DFT results

Within r²SCAN+U, AlCr₁₂Rh₇O₄₈ (R3) is found to have a G of 30 GPa and an elastic modulus of 71 GPa.
Within DFT (r2SCAN), NiBeSi (F4̄3m) is found to have a G of 39 GPa and an elastic modulus of 107 GPa.